Computed values

Within optB88-vdW//r2SCAN+rVV10, the reaction Mo(cht)(CO)3 → Mo(cht)(CO)2* + CO* (Mo(cht)(CO)3 = tricarbonyl(cycloheptatriene)molybdenum) at a full inhibitor layer of butanal (bound by butanal → C4H7O* + ½ H2; 4.0 per nm²) on bare W(110) surface (surface cell area 1.48 nm²) (remark: not checked against measurements; the inhibitors move aside, over an unknown barrier) is found to have a ΔE, separated reactants → adsorbed products of -0.33 eV. The reaction RuEt(CO)2* + H2 → RuH(CO)2* + C2H6 on amorphous Al2O3 with 7.2 OH per nm², carrying the product of O-H* + RuCpEt(CO)2 → O-RuEt(CO)2* + CpH (1.11 nm² cell) was studied in HSE06-D3(BJ)//r2SCAN+rVV10 (remark: not checked against measurements; a higher saddle may lie on the way; one patch of a glass that a learned potential made; the precursor's own reaction is doubtful; the slab has a lower form), where its barrier height measured from the adsorbed state equals 0.50 eV and its transition-state energy relative to the separated reactants equals 0.42 eV.